Calculated properties

Ag2AlTe3 (space group Cc), neutral Al vacancy, 36-atom cell, from the pure elements by PET-OMAD-S (machine-learned potential) → formation enthalpy 2.45 eV
tetragonal Pd9CuIn2 (space group P4/mmm), neutral Cu_Pd (site 2 of 4), 24-atom supercell, elemental reference states by rVV10 (remark: doubtful: it includes the strain energy of another functional's geometry) → formation enthalpy 0.09 eV
rhombohedral In6AlP5Sb2 (space group R3m), neutral V_Sb (next to 1 Al and 3 In), 42-atom supercell, elemental reference states by TM (remark: doubtful: it includes the strain energy of another functional's geometry) → formation enthalpy 1.54 eV
triclinic Ge2SbS3 (space group P-1), neutral V_Sb, 36-atom supercell, elemental reference states by r²SCAN+SOC (remark: doubtful: it includes the strain energy of another functional's geometry) → formation enthalpy 0.04 eV
K2YSbTe4 (space group P2/m), neutral Y-on-Sb antisite, 32-atom cell, from the pure elements by DFT-HSE06 (remark: doubtful: it includes the strain energy of another functional's geometry) → formation enthalpy -4.26 eV
rhombohedral BaHf4S8 (space group R-3m), neutral V_Hf (site 1 of 2), 26-atom supercell, elemental reference states by r²SCAN+SOC (remark: doubtful: it includes the strain energy of another functional's geometry) → formation enthalpy 5.02 eV
triclinic Al7P3As4 (space group P1), neutral H_i, 28-atom supercell, elemental reference states by AM05 (remark: doubtful: it includes the strain energy of another functional's geometry) → formation enthalpy 1.68 eV
orthorhombic ScPdP (space group Pnma), neutral Pd_Sc, 24-atom supercell, elemental reference states by DFT-PBEsol → formation enthalpy 3.20 eV
LaPt2Ag3 (space group P6/mmm), neutral La vacancy, 36-atom cell, from the pure elements by r²SCAN+D3(BJ)+SOC (remark: doubtful: it includes the strain energy of another functional's geometry) → formation enthalpy 5.45 eV
La2NiZnO6 (space group C2/m), neutral Ni vacancy, 40-atom cell, from the pure elements by DFT-PBEsol (remark: doubtful) → formation enthalpy 6.46 eV
monoclinic CaMgAl (space group C2/m), neutral Mg_Al, 36-atom supercell, elemental reference states by OFR2 (remark: doubtful: it includes the strain energy of another functional's geometry) → formation enthalpy 0.28 eV
Ti3InN2 (space group P63/mmc), neutral Ti vacancy (6-fold site), 48-atom cell, from the pure elements by DFT-PBEsol → formation enthalpy 3.68 eV